DFT results

formula; space group; case; method; remark; result
GaN; P63mc; Zr migration by the vacancy mechanism, wurtzite, on Ga's site, paired with a vacancy of Ga, charge -2; r2SCAN meta-GGA; -; "energy barrier for three-dimensional migration 2.61 eV; highest transition-state energy among solute hops 0.62 eV"
Mg4Cu5Zn; P4/mmm, #123; -; r2SCAN meta-GGA; -; "shortest Cu–Zn bond length 2.54 Å; shortest Mg–Cu bond length 2.69 Å"
SrSbS2F; P-1, #2; N_S defect, on the 2i (0.16, 0.38, 0.38) site; HSE06 hybrid DFT; further charges may be stable; "trap level E_t − E_v (+/-) 1.28 eV; trap depth E_c − E_t (+/-) 0.78 eV"
Fe3N; C2221; (010) surface, ending in N over 2 Fe; r2SCAN meta-GGA; -; surface energy 1.8 J m-2
TlGdTe2(10-17); R-3m, #166; half a plane of Tl termination above Te; r2SCAN+rVV10; -; shift of the outer Tl atoms toward the vacuum, relative to the slab midplane -0.23 Å
TiRuP; P-62m, #189; neutral V_Ru defect, Ru-rich limit; r2SCAN meta-GGA; -; "unrelaxed defect formation energy 1.60 eV; change in total magnetic moment 0.0 Bohr magnetons"
MgBeSn2As4; I-4; (001) surface, ending in half a plane of As over MgSn, from the bulk band edges; HSE06 hybrid DFT; -; ionization energy 5.4 eV
LiSi2N3; Cmc2_1, #36; H_i defect; DD-RSH-CAM; -; "trap level E_t − E_v (+/-) 4.63 eV; trap depth E_c − E_t (+/-) 3.03 eV"
wurtzite BeO; P63mc; S on O's site; r2SCAN with HSE06 band edges; further charges may be stable; "zero-phonon transition energy for electron capture by the q = +1 defect 7.79 eV; d_FC (electron capture, initial charge state +1) 1.50 eV; average phonon energy for electron capture in charge state +1 94 meV; lower-bound Huang-Rhys factor for capture of an electron by the defect with charge +1 15.9; classical CC-diagram barrier to nonradiative electron trapping by a defect of charge +1 6.58 eV; PL peak position for radiative electron capture by the +1 charge state 6.29 eV"
Cu2ZnSi0.25Ge0.75S4; Pmn2_1, #31; chemically disordered alloy; HSE06 hybrid DFT; -; "band gap from the valence band maximum to the conduction band edge near k = (0, 0, 0.4) 2.23 eV; band gap from the valence band maximum to the conduction band edge near k = (0, 0.5, 0.34) 2.34 eV"
Ni(BF4)F(100); C2/c, #15; F termination above NiBF3, from the bulk band edges; HSE06 hybrid DFT; -; ionization energy 9.2 eV
Ca3Ge4; P6_3/m, #176; H_i defect, at the defect's most favorable μ limit; r2SCAN with HSE06 band edges; further charges may be stable; defect formation energy with E_F halfway between the VBM and CBM 0.98 eV